Computed values

Within RPBE//r2SCAN+rVV10, the reaction ZnEt2 → ZnEt* + Et* (dissociative adsorption) on clean (0001) surface of Ti (1.19 nm² cell) (remark: not checked against measurements; its electronic state is in doubt; may bind too weakly, as it quenches the slab's magnetism in r2SCAN+rVV10; r2SCAN+rVV10's magnetism here may be an artefact) is found to have an E_ads before reaction (negative = bound) of -0.89 eV.
The metal atom (of those within 4 Å) whose 1s level changes most at interstitial H (charge +1) in amorphous In-Ga-Zn oxide (In:Ga:Zn = 2:1:1) was studied in HSE06 ΔSCF on r2SCAN geometries (remark: not checked against measurements; a learned potential made the glass; some sites aren't minima in HSE06; some sites include a lasting rearrangement of the glass), where its 1-sigma scatter of the Zn 2p core-electron binding energy shift (ΔCEBE) across 7 sites where the atom concerned is zinc equals 0.25 eV.
An O atom (neighbours Zn at 2.07 Å (which has 4 O), Zn at 2.07 Å (4 O), In at 2.09 Å (4 O), In at 2.21 Å (5 O); 2.73 Å from the defect) at an O vacancy (charge +2; the missing O was bonded to 2 In, 1 Ga and 1 Zn; nearest metals Zn at 1.9 Å, Ga at 2.0 Å, In at 2.3 Å, In at 3.1 Å and In at 3.6 Å) in InGaZnO4 in a low-density amorphous state at 5.24 g/cm³ was studied in r2SCAN with a full core hole (remark: such values missed their lab check; a learned potential made the glass; includes a lasting rearrangement of the glass), where its O K-edge absorption onset shift relative to the same atom without the defect equals 0.59 eV and its shift in the center of gravity of the O K-edge absorption relative to the same atom without the defect equals -0.01 eV.
the reaction Pt(CH3)3Cp(g) + 5 chd(g) → Pt(s) + 5 C6H6(g) + CpH(g) + 3 H2(g) + 3 CH4(g) (chd: 1,3-cyclohexadiene) was studied in r2SCAN+rVV10//rev-vdW-DF2 (remark: this method missed its lab check, putting depositions too far uphill), where its electronic energy of reaction equals -4.15 eV, its free energy of reaction, ΔGr, at 200 °C and a partial pressure of 1 bar for each gas equals -8.21 eV, its free energy of reaction, ΔGr, at 300 °C and a partial pressure of 1 bar for each gas equals -8.89 eV and its free energy of reaction, ΔGr, at 400 °C and a partial pressure of 1 bar for each gas equals -9.58 eV.
Within DFT (PBEsol), the band of the C-H stretch of CH bonded to two C and Ru (5 modes per cell) at the reacting site before the step O-Ru(C5H5)* + HCOOH → O-Ru(O2CH)* + CpH (earlier: RuCp2 binds at O-H and loses Cp as CpH) on α-cristobalite SiO2(101) surface with 4.9 single silanol groups per nm² (1.6 nm² cell) (remark: not checked against measurements) is found to have an infrared intensity per cell for polarization perpendicular to the surface of 4.4 km/mol.
Within r2SCAN-D4/SMD//B3LYP-D4, Si–N bond cleavage by H3PO4 together with H3O⁺ in the silicon nitride cluster model Si(OH)3-NHSiH3 in aqueous solution (3 further explicit waters, etchant at 1 mol/L, its parts already together, associative path) (remark: this method missed its lab check) is found to have a G(reactant complex) − G(separated reactants) at 25 °C of 9.6 kJ mol⁻¹, a ΔG‡(TS1) vs. separated reactants (Si–O formation, 25 °C) of 36.1 kJ mol⁻¹, a free energy of the adduct intermediate relative to the isolated reactants at 25 °C of 0.6 kJ mol⁻¹, a ΔG(isolated reactants → transition state 2) for cleavage of the Si–N bond at 25 °C of 16.3 kJ mol⁻¹ and a Gibbs free energy change from the separated reactants to the product complex at 25 °C of -47.5 kJ mol⁻¹.
gaseous MgI2 (name: magnesium diiodide) was studied in binary-encounter-Bethe (BEB) theory on G0W0 levels//ωB97X-D3(BJ) (remark: this method missed its lab check), where its peak total electron-impact ionisation cross-section equals 14.1 Å².
neutral aqueous hydrolysis of SiF3–OSiH3 (a cluster mimicking SiO2) at the Si–O bond (6 further explicit waters, in pure water, associative path) was studied in ωB97M-V/SMD//B3LYP-D4 (remark: this method missed its lab check), where its electronic energy of the reactant complex relative to the isolated reactants equals -25.6 kJ mol⁻¹, its electronic energy of INT1 (adduct) relative to the isolated reactants equals -48.1 kJ mol⁻¹, its electronic energy of the second saddle point (H transfer) relative to the separated-reactant asymptote equals -50.4 kJ mol⁻¹, its electronic energy of the second intermediate (adduct) relative to the isolated reactants equals -64.4 kJ mol⁻¹ and its electronic energy of the product complex relative to the isolated reactants equals -52.2 kJ mol⁻¹.
the reactant complex of the gas-phase protolysis Al(CH3O)Cl2 + CH3OH → Al(CH3O)2Cl + HCl (singlet) was studied in ωB97M-V//ωB97X-D3(BJ) (remark: not checked against measurements), where its enthalpy relative to the separated reactants at 298 K equals -121.2 kJ mol⁻¹.
Within r2SCAN+rVV10, the reaction Si-C + HCl → Si-Cl + H-C of one molecule with one Si-C bond in hydrogenated amorphous silicon-carbon alloy (a-SiC:H) with 42 at.% H (model composition Si40C44H60) (at one 1.88 Å bond picked for a low transition state, with the attacked Si bonded to 3 C and 1 Si, and the leaving C to 2 H and 2 Si at angles of 111°, 111° and 112° to the bond) (remark: this method missed its lab check on reaction energies; the glass is a bond-switching model) is found to have a ΔrG at 25 °C and gas partial pressures of 1 bar each of -0.11 eV, a ΔrG at 400 °C and gas partial pressures of 1 bar each of 0.44 eV and a ΔrG at 900 °C and gas partial pressures of 1 bar each of 1.16 eV.
Rh(cyclo[CH2CHCHCHCHCH]) on the Rh(100) surface was studied in rev-vdW-DF2 (remark: a bond is so stretched that an adsorbate may be little more than its pieces), where its nearest-neighbor distance from adsorbate Rh to surface Rh equals 2.50 Å, its nearest surface Rh distance from adsorbate C equals 2.12 Å and its longest C-C bond length in the adsorbate equals 1.52 Å.
SiH2I2* dissociating to SiHI2* + H* on Ni/Si-terminated NiSi(111) at 1.3 iPr-amd/nm² (1.54 nm² cell, iPr-amd: N,N'-diisopropylacetamidinate) was studied in optB88-vdW//rev-vdW-DF2 (remark: the same calculation in rev-vdW-DF2 missed its lab check on clean surfaces' barriers; any barrier to entering the layer is left out), where its transition-state energy relative to the gas-phase reactant equals -0.57 eV.
Within optB88-vdW//rev-vdW-DF2, CH3O* on Si/Ti-terminated Ti5Si3(0001) (1.44 nm² cell) (remark: not checked against measurements; the surface itself rearranges; the program warned about an electronic state) is found to have a coverage-dependent average formation energy per adsorbate, θ = 9.7 nm⁻², relative to CH4, H2O and H2 in the gas phase of -0.19 eV.
Within a mean-field microkinetic model on r2SCAN+rVV10//rev-vdW-DF2 (worse than guessing on published processes), thermal ALD of MoSi2 on Mo/Si-terminated tetragonal MoSi2(110) from Mo(CO)6, then Si2H6 (doses: 10 Pa for 2 s then 100 Pa for 10 s, with 5 s purges) (remark: this model missed its lab check; growth from the precursor alone may be false; the model has no sink for the precursor's carbon, so any that stays limits growth; no growth of MoSi2, with solid SiC favoured; that may be false, as this functional puts deposition too far uphill) is found to have a net growth per cycle (GPC) of Mo at 100 °C of 0.00 atoms/nm², a net growth per cycle (GPC) of Si at 100 °C of 0.00 atoms/nm², a net growth per cycle (GPC) of Mo at 200 °C of 0.034 atoms/nm² and a net growth per cycle (GPC) of Si at 200 °C of 0.069 atoms/nm².
ZrSSe(Se-Zr-S)/SnSe2 in AbC BcA stacking, ZrSSe on top and its atoms listed from the bottom (sites lettered from the bottom, anions in capitals, strained to a common lattice) was studied in HSE06-D3(BJ) on r2SCAN+rVV10 geometries (remark: not checked against measurements; sensitive to the layer spacing, which this method didn't relax), where its E_rel (reference: AbC AbC stacking) equals 25.65 meV per unit cell.
An In atom (bonded to 4 O; 3.01 Å from the defect) at an O vacancy with one H 4.4 Å away (charge -1; as H on metal; the missing O was bonded to 3 In; the metals nearest to the vacant site are In at 1.5 Å, In at 2.2 Å, Ga at 2.5 Å, In at 2.7 Å and In at 3.5 Å) in amorphous 3:1:2 indium-gallium-zinc oxide was studied in LAK on r2SCAN geometries (remark: such values missed their lab check, which had only other elements; a learned potential made the glass; it may ionize in a larger cell; metals trap two of the electrons, and in HSE06 such forms are almost never as stable as charge +1; includes a lasting rearrangement of the glass), where its ¹¹⁵In nuclear quadrupole coupling constant (C_Q) equals 238 MHz.